First-principles data

orthorhombic O4 Tl3 V1 [Imm2], negative charge carriers (e⁻)
functional: HSE06 with spin–orbit coupling
Seebeck coefficient at 900 K (doping 1e+18 per cm³): -763 μV/K
Seebeck coefficient at 900 K (doping 1e+19 per cm³): -565 μV/K
Seebeck coefficient at 900 K (doping 1e+20 per cm³): -367 μV/K
Seebeck coefficient at 900 K (doping 1e+21 per cm³): -175 μV/K

CaP3 [P-1], holes
functional: r²SCAN with spin–orbit coupling
remark: The undoped crystal's own electrons and holes change the coefficient by 10 μV/K or more up to 10¹⁹ per cm³ at 300 K, up to 10²⁰ at 600 K and up to 10²⁰ at 900 K, and the second set's often at heavier doping and lower temperature too. Those values, of which some even have their sign reversed, hang on the gap, and on giving electrons and holes the same relaxation time. r2SCAN usually makes a gap too narrow. HSE06 gives these bands a gap of 0.33 eV
Seebeck coefficient at 900 K (doping 1e+18 per cm³): -3 μV/K
Seebeck coefficient at 900 K (doping 1e+19 per cm³): 23 μV/K
Seebeck coefficient at 900 K (doping 1e+20 per cm³): 156 μV/K
Seebeck coefficient at 900 K (doping 1e+21 per cm³): 80 μV/K

InTeBr [P21/c], electrons
functional: r²SCAN with spin–orbit coupling
Seebeck coefficient at 900 K (doping 1e+18 per cm³): -662 μV/K
Seebeck coefficient at 900 K (doping 1e+19 per cm³): -464 μV/K
Seebeck coefficient at 900 K (doping 1e+20 per cm³): -269 μV/K
Seebeck coefficient at 900 K (doping 1e+21 per cm³): -101 μV/K

cubic Ba1 Pt1 Si1 [P213], negative charge carriers (e⁻)
functional: HSE06 with spin–orbit coupling
Seebeck coefficient at 900 K (doping 1e+18 per cm³): 16 μV/K
Seebeck coefficient at 900 K (doping 1e+19 per cm³): 16 μV/K
Seebeck coefficient at 900 K (doping 1e+20 per cm³): 16 μV/K
Seebeck coefficient at 900 K (doping 1e+21 per cm³): 7 μV/K

orthorhombic Dy1 I1 S1 [Pmmn], negative charge carriers (e⁻)
functional: r²SCAN with spin–orbit coupling
Seebeck coefficient at 900 K (doping 1e+18 per cm³): -798 μV/K
Seebeck coefficient at 900 K (doping 1e+19 per cm³): -600 μV/K
Seebeck coefficient at 900 K (doping 1e+20 per cm³): -402 μV/K
Seebeck coefficient at 900 K (doping 1e+21 per cm³): -208 μV/K

tetragonal O1 Te1 Zr1 [P4/nmm], negative charge carriers (e⁻)
functional: HSE06 with spin–orbit coupling
Seebeck coefficient at 900 K (doping 1e+18 per cm³): -430 μV/K
Seebeck coefficient at 900 K (doping 1e+19 per cm³): -590 μV/K
Seebeck coefficient at 900 K (doping 1e+20 per cm³): -399 μV/K
Seebeck coefficient at 900 K (doping 1e+21 per cm³): -210 μV/K

vacancy-ordered double perovskite Cs2PtBr6, negative charge carriers (e⁻)
functional: HSE06 with spin–orbit coupling
Seebeck coefficient at 900 K (doping 1e+18 per cm³): -651 μV/K
Seebeck coefficient at 900 K (doping 1e+19 per cm³): -453 μV/K
Seebeck coefficient at 900 K (doping 1e+20 per cm³): -259 μV/K
Seebeck coefficient at 900 K (doping 1e+21 per cm³): -87 μV/K

tetragonal ordered In0.5Ga0.5S [I4/mcm], hole-type charge carriers
functional: HSE06 with spin–orbit coupling
Seebeck coefficient at 900 K (doping 1e+18 per cm³): -12 μV/K
Seebeck coefficient at 900 K (doping 1e+19 per cm³): 12 μV/K
Seebeck coefficient at 900 K (doping 1e+20 per cm³): 166 μV/K
Seebeck coefficient at 900 K (doping 1e+21 per cm³): 108 μV/K

orthorhombic Ba1 Ge1 N2 [Cmce], negative charge carriers (e⁻)
functional: r²SCAN with spin–orbit coupling
Seebeck coefficient at 900 K (doping 1e+18 per cm³): -564 μV/K
Seebeck coefficient at 900 K (doping 1e+19 per cm³): -370 μV/K
Seebeck coefficient at 900 K (doping 1e+20 per cm³): -205 μV/K
Seebeck coefficient at 900 K (doping 1e+21 per cm³): -120 μV/K

Ca4Ta6O19 [I23], electrons
functional: HSE06 with spin–orbit coupling
Seebeck coefficient at 900 K (doping 1e+18 per cm³): -582 μV/K
Seebeck coefficient at 900 K (doping 1e+19 per cm³): -385 μV/K
Seebeck coefficient at 900 K (doping 1e+20 per cm³): -196 μV/K
Seebeck coefficient at 900 K (doping 1e+21 per cm³): -58 μV/K

tetragonal Cu1 Ga1 I4 [I-4], hole-type charge carriers
functional: HSE06 with spin–orbit coupling
Seebeck coefficient at 900 K (doping 1e+18 per cm³): 701 μV/K
Seebeck coefficient at 900 K (doping 1e+19 per cm³): 503 μV/K
Seebeck coefficient at 900 K (doping 1e+20 per cm³): 308 μV/K
Seebeck coefficient at 900 K (doping 1e+21 per cm³): 132 μV/K

monoclinic Cd1 K2 O7 P2 [C2/c], hole-type charge carriers
functional: r²SCAN with spin–orbit coupling
Seebeck coefficient at 900 K (doping 1e+18 per cm³): 814 μV/K
Seebeck coefficient at 900 K (doping 1e+19 per cm³): 616 μV/K
Seebeck coefficient at 900 K (doping 1e+20 per cm³): 418 μV/K
Seebeck coefficient at 900 K (doping 1e+21 per cm³): 226 μV/K

double half-Heusler Ti2Ni2InSb, negative charge carriers (e⁻)
functional: HSE06 with spin–orbit coupling
Seebeck coefficient at 900 K (doping 1e+18 per cm³): -176 μV/K
Seebeck coefficient at 900 K (doping 1e+19 per cm³): -279 μV/K
Seebeck coefficient at 900 K (doping 1e+20 per cm³): -295 μV/K
Seebeck coefficient at 900 K (doping 1e+21 per cm³): -126 μV/K

C7H7LaN2O8 [P-1], electrons
functional: r²SCAN with spin–orbit coupling
remark: The electrons are so heavy that they may hop rather than move in bands, which the calculation assumes
Seebeck coefficient at 900 K (doping 1e+18 per cm³): -739 μV/K
Seebeck coefficient at 900 K (doping 1e+19 per cm³): -540 μV/K
Seebeck coefficient at 900 K (doping 1e+20 per cm³): -341 μV/K
Seebeck coefficient at 900 K (doping 1e+21 per cm³): -132 μV/K

tetragonal Al1 Ba1 F1 O4 Sr2 [I4/mcm], negative charge carriers (e⁻)
functional: r²SCAN with spin–orbit coupling
Seebeck coefficient at 900 K (doping 1e+18 per cm³): -714 μV/K
Seebeck coefficient at 900 K (doping 1e+19 per cm³): -516 μV/K
Seebeck coefficient at 900 K (doping 1e+20 per cm³): -319 μV/K
Seebeck coefficient at 900 K (doping 1e+21 per cm³): -132 μV/K

tetragonal N2 Sr2 Zn1 [I4/mmm], hole-type charge carriers
functional: r²SCAN with spin–orbit coupling
remark: The undoped crystal's own electrons and holes change the coefficient by 10 μV/K or more up to 10¹⁸ per cm³ at 900 K, and the second set's often at heavier doping and lower temperature too. Those values hang on the gap, and on giving electrons and holes the same relaxation time. r2SCAN usually makes a gap too narrow. HSE06 gives these bands a gap of 1.64 eV
Seebeck coefficient at 900 K (doping 1e+18 per cm³): 610 μV/K
Seebeck coefficient at 900 K (doping 1e+19 per cm³): 547 μV/K
Seebeck coefficient at 900 K (doping 1e+20 per cm³): 351 μV/K
Seebeck coefficient at 900 K (doping 1e+21 per cm³): 161 μV/K

rhombohedral Ag3 S8 Ti1 Y3 [R-3m], hole-type charge carriers
functional: HSE06 with spin–orbit coupling
Seebeck coefficient at 900 K (doping 1e+18 per cm³): 729 μV/K
Seebeck coefficient at 900 K (doping 1e+19 per cm³): 531 μV/K
Seebeck coefficient at 900 K (doping 1e+20 per cm³): 333 μV/K
Seebeck coefficient at 900 K (doping 1e+21 per cm³): 149 μV/K

monoclinic ordered CuInSe0.5S1.5 [C2], negative charge carriers (e⁻)
functional: r²SCAN with spin–orbit coupling
remark: The undoped crystal's own electrons and holes change the coefficient by 10 μV/K or more up to 10¹⁸ per cm³ at 600 K and up to 10¹⁹ at 900 K, and the second set's often at heavier doping and lower temperature too. Those values hang on the gap, and on giving electrons and holes the same relaxation time. r2SCAN usually makes a gap too narrow. HSE06 gives these bands a gap of 1.09 eV
Seebeck coefficient at 900 K (doping 1e+18 per cm³): -126 μV/K
Seebeck coefficient at 900 K (doping 1e+19 per cm³): -142 μV/K
Seebeck coefficient at 900 K (doping 1e+20 per cm³): -71 μV/K

monoclinic Al2 As3 In1 [Cc], hole-type charge carriers
functional: HSE06 with spin–orbit coupling
Seebeck coefficient at 900 K (doping 1e+18 per cm³): 661 μV/K
Seebeck coefficient at 900 K (doping 1e+19 per cm³): 463 μV/K
Seebeck coefficient at 900 K (doping 1e+20 per cm³): 273 μV/K
Seebeck coefficient at 900 K (doping 1e+21 per cm³): 119 μV/K

trigonal Mo2 S6 W1 [P3m1], hole-type charge carriers
functional: r²SCAN with spin–orbit coupling
remark: The undoped crystal's own electrons and holes change the coefficient by 10 μV/K or more up to 10¹⁸ per cm³ at 900 K, and the second set's often at heavier doping and lower temperature too. Those values hang on the gap, and on giving electrons and holes the same relaxation time. r2SCAN usually makes a gap too narrow. HSE06 gives these bands a gap of 1.45 eV
Seebeck coefficient at 900 K (doping 1e+18 per cm³): 514 μV/K
Seebeck coefficient at 900 K (doping 1e+19 per cm³): 410 μV/K
Seebeck coefficient at 900 K (doping 1e+20 per cm³): 223 μV/K
Seebeck coefficient at 900 K (doping 1e+21 per cm³): 83 μV/K

tetragonal Al3 Cu1 P2 Se2 [P-4m2], hole-type charge carriers
functional: r²SCAN with spin–orbit coupling
remark: The undoped crystal's own electrons and holes change the coefficient by 10 μV/K or more up to 10¹⁸ per cm³ at 900 K, and the second set's often at heavier doping and lower temperature too. Those values hang on the gap, and on giving electrons and holes the same relaxation time. r2SCAN usually makes a gap too narrow. HSE06 gives these bands a gap of 1.87 eV
Seebeck coefficient at 900 K (doping 1e+18 per cm³): 629 μV/K
Seebeck coefficient at 900 K (doping 1e+19 per cm³): 583 μV/K
Seebeck coefficient at 900 K (doping 1e+20 per cm³): 387 μV/K
Seebeck coefficient at 900 K (doping 1e+21 per cm³): 188 μV/K

zircon-type ScPO4, hole-type charge carriers
functional: r²SCAN with spin–orbit coupling
Seebeck coefficient at 900 K (doping 1e+18 per cm³): 827 μV/K
Seebeck coefficient at 900 K (doping 1e+19 per cm³): 629 μV/K
Seebeck coefficient at 900 K (doping 1e+20 per cm³): 432 μV/K
Seebeck coefficient at 900 K (doping 1e+21 per cm³): 247 μV/K

K4BeP2 [R-3m], electrons
functional: HSE06 with spin–orbit coupling
Seebeck coefficient at 900 K (doping 1e+18 per cm³): -490 μV/K
Seebeck coefficient at 900 K (doping 1e+19 per cm³): -295 μV/K
Seebeck coefficient at 900 K (doping 1e+20 per cm³): -123 μV/K

monoclinic As2 Ba1 O6 [C2/c], hole-type charge carriers
functional: HSE06 with spin–orbit coupling
Seebeck coefficient at 900 K (doping 1e+18 per cm³): 758 μV/K
Seebeck coefficient at 900 K (doping 1e+19 per cm³): 560 μV/K
Seebeck coefficient at 900 K (doping 1e+20 per cm³): 361 μV/K
Seebeck coefficient at 900 K (doping 1e+21 per cm³): 164 μV/K

monoclinic As4 Hf2 Pd4 Ti1 [Pm], hole-type charge carriers
functional: r²SCAN with spin–orbit coupling
remark: The undoped crystal's own electrons and holes change the coefficient by 10 μV/K or more up to 10²⁰ per cm³ at 300 K, up to 10²¹ at 600 K and up to 10²¹ at 900 K, and the second set's often at heavier doping and lower temperature too. Those values hang on the overlap, and on giving electrons and holes the same relaxation time. r2SCAN can close a real gap. HSE06 gives these bands no gap
Seebeck coefficient at 900 K (doping 1e+18 per cm³): 29 μV/K
Seebeck coefficient at 900 K (doping 1e+19 per cm³): 30 μV/K
Seebeck coefficient at 900 K (doping 1e+20 per cm³): 37 μV/K
Seebeck coefficient at 900 K (doping 1e+21 per cm³): 66 μV/K

CdCON2H4Cl2 [P-1], holes
functional: HSE06 with spin–orbit coupling
remark: The holes are so heavy that they may hop rather than move in bands, which the calculation assumes
Seebeck coefficient at 900 K (doping 1e+18 per cm³): 847 μV/K
Seebeck coefficient at 900 K (doping 1e+19 per cm³): 649 μV/K
Seebeck coefficient at 900 K (doping 1e+20 per cm³): 450 μV/K
Seebeck coefficient at 900 K (doping 1e+21 per cm³): 252 μV/K

orthorhombic Hg1 P2 [Pna21], negative charge carriers (e⁻)
functional: HSE06 with spin–orbit coupling
Seebeck coefficient at 900 K (doping 1e+18 per cm³): -715 μV/K
Seebeck coefficient at 900 K (doping 1e+19 per cm³): -517 μV/K
Seebeck coefficient at 900 K (doping 1e+20 per cm³): -322 μV/K
Seebeck coefficient at 900 K (doping 1e+21 per cm³): -146 μV/K

monoclinic Hf1 O5 Si1 Sr1 [C2/c], negative charge carriers (e⁻)
functional: r²SCAN with spin–orbit coupling
Seebeck coefficient at 900 K (doping 1e+18 per cm³): -646 μV/K
Seebeck coefficient at 900 K (doping 1e+19 per cm³): -449 μV/K
Seebeck coefficient at 900 K (doping 1e+20 per cm³): -260 μV/K
Seebeck coefficient at 900 K (doping 1e+21 per cm³): -117 μV/K

monoclinic Ca2 In1 O6 V1 [P21/c], hole-type charge carriers
functional: HSE06 with spin–orbit coupling
Seebeck coefficient at 900 K (doping 1e+18 per cm³): 878 μV/K
Seebeck coefficient at 900 K (doping 1e+19 per cm³): 680 μV/K
Seebeck coefficient at 900 K (doping 1e+20 per cm³): 481 μV/K
Seebeck coefficient at 900 K (doping 1e+21 per cm³): 284 μV/K

Sn6SiO8 [F-43m], holes
functional: r²SCAN with spin–orbit coupling
Seebeck coefficient at 900 K (doping 1e+18 per cm³): 776 μV/K
Seebeck coefficient at 900 K (doping 1e+19 per cm³): 578 μV/K
Seebeck coefficient at 900 K (doping 1e+20 per cm³): 379 μV/K
Seebeck coefficient at 900 K (doping 1e+21 per cm³): 178 μV/K

hexagonal H9 K2 Re1 [P-62m], hole-type charge carriers
functional: HSE06 with spin–orbit coupling
remark: The holes are so heavy that they may hop rather than move in bands, which the calculation assumes
Seebeck coefficient at 900 K (doping 1e+18 per cm³): 797 μV/K
Seebeck coefficient at 900 K (doping 1e+19 per cm³): 598 μV/K
Seebeck coefficient at 900 K (doping 1e+20 per cm³): 400 μV/K
Seebeck coefficient at 900 K (doping 1e+21 per cm³): 202 μV/K

epsilon-VO(PO4) [Cc], negative charge carriers (e⁻)
functional: r²SCAN with spin–orbit coupling
Seebeck coefficient at 900 K (doping 1e+18 per cm³): -811 μV/K
Seebeck coefficient at 900 K (doping 1e+19 per cm³): -612 μV/K
Seebeck coefficient at 900 K (doping 1e+20 per cm³): -414 μV/K
Seebeck coefficient at 900 K (doping 1e+21 per cm³): -218 μV/K